Calculated properties

Q: What does PBEsol on HSE06 bands+SOC give for valence-band holes in zirconium oxide (ZrO₂) in P4₂/nmc, #137 (remark: The mobility isn't shown to be converged with the carriers' mesh of wavevectors; At their thermal speed the carriers would travel less than 0.5 nm between collisions, so transport in bands, which the calculation assumes, doesn't hold)?
A: The effective DOS at 300 K is 66 ×10¹⁹ per cm³, the S (model, 1e18 cm⁻³, 300 K) is 750 uV/K, the modelled peak thermoelectric power factor at 300 K is 15 μW/(cm K²), the electronic dielectric constant is 4.80, the ε_s is 68.5 and the ħω_max is 95 meV.

Q: What does PBEsol on HSE06 bands+SOC give for valence-band holes in Bi₂O₂Se in I4/mmm, #139 (remark: The mobility isn't shown to be converged with the carriers' mesh of wavevectors; Its two meshes differ by a factor of 1.5 or more, so the mobility and what follows from it may be far off; The power factor isn't converged with the carriers' mesh of wavevectors)?
A: The effective DOS at 300 K is 20 ×10¹⁹ per cm³, the S (model, 1e18 cm⁻³, 300 K) is 590 uV/K, the modelled peak thermoelectric power factor at 300 K is 11 μW/(cm K²), the electronic dielectric constant is 10.9 and the ħω_max is 62 meV.